Calculated properties

r²SCAN predicts that PdAu3Zn4 (Im-3m) has a solar absorptance α_s (flat surface) of 19 %, a plasmonic figure of merit −ε′/ε″ at 633 nm of 3.24, a reflectance at 633 nm of 86 % and a light transmittance τ_v of a layer of thickness 10 nm under daylight illumination of 48 %.

r²SCAN predicts that NaAsTe2 (No. 166) has an ε_inf of 16.84.

r2SCAN+rVV10 gives Hg3Te2S (No. 44) a net spin moment of 0.00 μB per atom.

r²SCAN gives LaRu2Ga2C (No. 123) a density of 8.45 g/cm3, a ΔE vs. competing phases of -10 meV atom⁻¹ and a density of states at the Fermi energy of 0.66 per eV per atom.

a learned potential, which relaxed it where DFT didn't gives TlZr3BTe3 (No. 176) a MLIP-relaxed volume of 24.18 Å3/atom, a formation energy ΔE_f predicted by a machine-learned interatomic potential (MLIP) for its own relaxed structure of -0.828 eV per atom and a ML-predicted energy above hull at the ML-relaxed geometry of 111 meV atom⁻¹.

HSE06 predicts that Tl2GeAs2S6 (No. 147) has a computed energy band gap of 1.29 eV.

r²SCAN gives K2ZnSnSe4 (No. 82) an E_form of -0.99 eV per atom.

r²SCAN gives ZnSi2As2 (No. 141) a density of 4.24 g/cm3, a ΔE vs. competing phases of 48 meV atom⁻¹, an E_coh of 3.49 eV per atom and a density of states at the Fermi energy of 0.01 per eV per atom.